{"compound": "RuPdNiSi6", "space_group": "P3m1, #156", "method": "r²SCAN", "remark": "doubtful: it includes the strain energy of another functional's geometry", "formation energy from the elements [eV/atom]": -0.27}
{"compound": "WC-type molybdenum monocarbide", "system": "under uniaxial strain of -0.5% in the [0001] direction", "method": "MACE-MPA-0 (machine-learned potential)", "remark": "without LO-TO splitting", "ω_max(Γ) [cm^-1]": 508}
{"compound": "hafnium germanate (HfGeO4)", "space_group": "Cmmm, #65", "system": "-1.5% (001) biaxial strain", "method": "SevenNet-l3i5 (machine-learned potential)", "remark": "without LO-TO splitting", "ω_max(Γ) [cm^-1]": 791}
{"compound": "cadmium monosulfide (CdS)", "space_group": "P63mc, #186", "method": "GGA-PBEsol", "effective mass of electrons [m_0]": 0.11, "measured": "CdS (phase not stated): electron mass 0.21 m_e (weighted average over directions)"}
{"compound": "tetragonal strontium titanium trioxide", "method": "MACE-MPA-0 (machine-learned potential)", "softest optical mode frequency at q = 0 (negative if unstable) [cm^-1]": -125.8}
{"compound": "chromium(III) nitride (CrN)", "space_group": "I4/mmm, #139", "system": "under uniaxial strain of +2% in the [001] direction", "method": "SevenNet-l3i5 (machine-learned potential)", "strain energy per atom [meV per atom]": 0.311, "tension-positive uniaxial stress [GPa]": 0.603}
{"compound": "PdNiGeSi", "space_group": "Pm", "system": "at 3 GPa", "method": "r²SCAN", "density of states N(E) averaged over approximately EF ± 0.4 eV [states/eV per atom]": 0.264}
{"compound": "trizinc diphosphide (Zn3P2)", "space_group": "Ia-3, #206", "method": "GGA-PBE", "calculated energy band gap [eV]": 0.28, "measured": "Zn3P2 (tetragonal, P42/nmc): band gap 1.5 eV (direct)"}
{"compound": "In2Ga3P5", "space_group": "R3m", "method": "GGA-PBEsol", "cell length a [Å]": 3.967, "cell parameter along the c axis [Å]": 48.83, "mass per unit volume [g cm⁻³]": 4.444, "avg. NN distance rNN [Å]": 2.400, "minimum distance from In to its nearest neighbors [Å]": 2.485, "longest In bond length in the first coordination shell [Å]": 2.540}
{"compound": "ZrHfNbN3", "space_group": "Imm2, #44", "system": "in the ZrTiNbN3 lattice", "method": "GGA-PBEsol", "avg. NN distance rNN [Å]": 2.176, "mean distance d_avg of the 6 nearest atoms from the Hf site [Å]": 2.171}
{"compound": "TaTi2PdSi4", "space_group": "Pmmm, #47", "system": "external pressure of 20 GPa", "method": "TPSS", "density of states N(E) averaged over approximately EF ± 0.2 eV [states/eV per atom]": 0.590}
{"compound": "Mg2SiGeN4", "space_group": "Pc, #7", "system": "+0.75% (010) biaxial strain", "method": "PBE+D3", "strain energy per atom [meV per atom]": 1.220, "average in-plane stress (σxx + σyy)/2 (tensile > 0) [GPa]": 2.233}